Calculated properties

We ran OFR2 on As<sub>2</sub>BaHfO<sub>8</sub> (C2/m, No. 12) and found that its calculated widest gap near the Fermi level is 4.168 eV and its calculated gap between filled and empty levels is 4.168 eV.

When La<sub>2</sub>Mg<sub>5</sub>Y (I4/mmm, No. 139) is calculated with PBEsol, the volume is 26.9 Å³/atom.

We ran LDA on Al<sub>2</sub>BiO<sub>8</sub>Sb (Cmmm, No. 65) (remark: doubtful: the gap is so narrow that the bands may be inverted) and found that its electron effective mass is 0.18 m_e.

We ran vdW-DF-cx on Se substituting for Cl (site 1 of 6) in KTcCl3 (Cc) (1 in 24) and found that its net spin moment of the cell is 0.999 μB and its largest spin moment on one atom is 0.449 μB.